Calculated properties

SCAN predicts that Al2SnO5 (space group Pnnm) has an average electron effective mass of 0.39 mₑ.
HSE06 gives AlAsO4 (space group P2_1) an energy relative to the C2221 ordering of 201.9 meV per atom.
SevenNet-l3i5 (machine-learned potential) predicts that Ba2LuRuO6 (space group P4/mmm) has an elastic stiffness coefficient c44 of 57.00 GPa, a Poisson's ratio νH in the Hill approximation of 0.274, a polycrystalline longitudinal sound velocity of 5.411 km/s, a transverse sound velocity vt of the polycrystalline aggregate of 3.018 km/s and a Debye temperature ΘD from the average sound velocity of 407.8 K.
rMS-RPBEl gives Li2CsICl2 (space group I-42m) a cell volume per atom of 32.9 Å^3/atom.